First-principles data

According to r2SCAN meta-GGA, Ni5Si3 in P63/mcm has a shear modulus of 66 GPa and a Young's modulus of 176 GPa. In experiments on Ni5Si3 (phase not stated), the Young's modulus is 176.58 GPa.
At the r2SCAN meta-GGA level, hexagonal Zr5Sn3 in P6_3/mcm shows a shear modulus of 59 GPa and a Young's modulus of 149 GPa.
According to r2SCAN meta-GGA, CsCl-type CsI in Pm-3m has a shear modulus of 7 GPa and a Young's modulus of 19 GPa. Experiment gives CsI (Pm-3m) a shear modulus of 7.28 GPa (CsCl type, 295 K, Hill average of measured single-crystal constants, ultrasonic pulse) and a Young's modulus of 18 GPa (cubic, 293 K, polycrystal average from single-crystal data).
According to r2SCAN+rVV10, cubic InN in F-43m has a shear modulus of 54 GPa and a Young's modulus of 143 GPa.
At the r2SCAN+rVV10 level, monoclinic RbSbS3 in P2_1 shows a shear modulus of 11 GPa and a Young's modulus of 27 GPa.
At the r2SCAN meta-GGA level, monoclinic NiRh2Se4 in C2/m shows a shear modulus of 39 GPa and a Young's modulus of 100 GPa.
At the r2SCAN meta-GGA level, monoclinic Rb8Co3O8 in C2/m shows a shear modulus of 9 GPa and a Young's modulus of 25 GPa.
According to r2SCAN meta-GGA, cubic Mn3AuN in Pm-3m has a shear modulus of 91.4 GPa and a Young's modulus of 228 GPa.
According to r2SCAN meta-GGA, tetragonal YAgHg2F8 in I-4m2 has a shear modulus of 20 GPa and a Young's modulus of 56 GPa.
According to r2SCAN meta-GGA, orthorhombic TiGeSi in Cmcm has a shear modulus of 94.7 GPa and a Young's modulus of 227 GPa.
At the r2SCAN meta-GGA level, rhombohedral MgSnF6 in R-3 shows a shear modulus of 31 GPa and a Young's modulus of 63 GPa.
According to r2SCAN+rVV10, monoclinic SrGeSe2 in Cc has a shear modulus of 11 GPa and a Young's modulus of 29 GPa.
According to r2SCAN meta-GGA, CoSbS in Pbca has a shear modulus of 91 GPa and a Young's modulus of 218 GPa.
According to r2SCAN meta-GGA, monoclinic CsBiO2 in C2/c has a shear modulus of 12 GPa and a Young's modulus of 31 GPa.
At the r2SCAN+rVV10 level, tetragonal ZnIn2SnP4 in I-42m shows a shear modulus of 38 GPa and a Young's modulus of 97 GPa.
At the r2SCAN+rVV10 level, hexagonal CsAl3(Se2O5)3(SeO3)2 in P-62c shows a shear modulus of 27 GPa and a Young's modulus of 68 GPa.